Calculated properties

| crystal | space group | case | functional | remark | result |
|---|---|---|---|---|---|
| AlN (10-10) face with all top aluminum sites singly occupied by OH and all top nitrogen sites singly occupied by hydrogen | - | surface O atom (bonded to H and Al, and to In of the adsorbate; donating an H bond to O; level with the adsorbate-free surface's top heavy atom) beside the adsorbed product of the step O-H* + InMe3 → O-InMe2* + CH4, surface coverage 1.08 nm⁻² | r2SCAN+rVV10 | the surface is metastable, as it has a lower form; the product may have lower forms | O–H bond length 0.98 angstrom; O–Al bond length 1.77 angstrom; O–In bond length to the adsorbate 2.32 angstrom; H···A contact length of the donated hydrogen bond (A = O) 1.99 angstrom |
| Br/Mo(211) with 4.1 Br atoms nm⁻² adsorbed on the originally clean surface | - | removal of one surface atom as Mo(g), A = 0.97 nm² per surface cell | RPBE//r2SCAN+rVV10 | not checked against measurements; an upper bound; r2SCAN+rVV10's magnetism here may be an artefact | ΔE_rem (minimum over sites found, any ligands supplied by the surface) 6.73 eV |
| alpha-alumina | - | Zr–C defect pair (Zr_{Al}–C_{O}), charge 0, spin 1/2, about C1 symmetry, nucleus: O with 3 Al at 1.84 to 1.98 Å and 1 Zr at 2.08 Å, 4.05 Å from the atom with the most spin | r2SCAN on HSE06 geometries | in a test radical the isotropic part was over 25% off the all-electron value | isotropic hyperfine interaction with the oxygen-17 nucleus -19.1 MHz; ¹⁷O dipolar hyperfine coupling T (A∥ = a_iso + 2T) -5.57 MHz |
| gaseous Mg(NCO)2 | - | name: bis(isocyanato)magnesium | binary-encounter-Bethe (BEB) theory on Hartree-Fock orbitals with an ωB97M-V threshold | this method missed its lab check | total electron-impact ionization cross section at the peak 10.9 Å² |
| O vacancy with added 2 H near the interface of SiO2 on Si(001) (model 3) | - | 1.8 Å deep in a-SiO2, measured from interface 1 | HISS | one site in one model; its depth differs with its charge; not checked against measurements | passivation reaction energy ΔE_r (products minus reactants, H2 molecules as the atom reservoir, E_F at mid-gap of Si) -0.83 eV |
| amorphous In-Ga-Zn oxide (In:Ga:Zn = 3:1:1) | - | O atom (bonded to 2 In and 1 Ga; 3.90 Å from the defect) at an O vacancy (charge +2; the missing O was bonded to 2 In and 2 Zn; nearest metals Zn at 2.2 Å, In at 2.5 Å, Zn at 2.6 Å, In at 2.7 Å and Zn at 3.6 Å) | HSE06 on r2SCAN geometries | such values missed their lab check; a learned potential made the glass | C_Q(¹⁷O) 6.30 MHz |
| reaction in which HF cleaves the B–O bond of the borosilicate glass model fragment B(OH)2-OSi(OH)3 in an aqueous medium | - | 4 extra explicit H2O, [etchant] = 1 M, associative pathway | r2SCAN-D4/SMD//B3LYP-D4 | this method missed its lab check | ΔG of the product complex vs. separated reactants (25 °C) 11.6 kJ/mol |
| baddeleyite (zirconia) | - | Cr atom occupying a Zr lattice site, charge 0, spin 1, about C1 symmetry, nucleus: Zr with 7 O at 2.04 to 2.28 Å, 3.1 Å from the atom with the most spin | PBEsol on HSE06 geometries | hardly checked against measurements for such a metal; the isotropic part lacks core polarization | ⁹¹Zr dipolar hyperfine term T (A∥ = a_iso + 2T) -1.02 MHz |
| the gas-phase ligand exchange RuF5 + SiH2I2 → RuF4I + SiH2FI | - | - | r2SCAN-D4//ωB97X-D3(BJ) | not checked against measurements | ΔH of reaction at 298 K -161.3 kJ/mol |
| cluster of 2 In atoms on the clean (100) surface of distorted cubic TaN | - | most stable of the structures adsorbed flat | DFT-PBEsol | a soft, vacancy-free slab, unlike the real crystal | closest In···In contact within the cluster 3.14 angstrom; d_min to surface N 2.37 angstrom; net Bader charge of the cluster 0.08 e; m_s of the cluster (Hirshfeld, net) 0.0 Bohr magnetons; binding energy of the cluster to the surface, relative to the free cluster in the same frozen geometry (positive if bound) 3.82 eV |
| 3C-SiC | F-43m | B on C's site next to B on Si's site, 3C polytype, charge +1, spin 1/2, about Cs symmetry, nucleus: C with 4 Si at 1.88 to 1.90 Å, 3.09 Å from the atom with the most spin, mean of 2 alike | r2SCAN on HSE06 geometries | probably depends on the cell's size | N↑ − N↓ in the atom's Voronoi cell 0.065 electrons |
| bulk solid phase of PdCl2 | Pnnm | etch reaction PdCl2(s) + CH3CN(g) → PdCl2(CH3CN)(g) | HSE06-D3(BJ)//r2SCAN+rVV10 | only r2SCAN+rVV10 has a lab check's verdict | net reaction energy per atom removed 1.70 eV |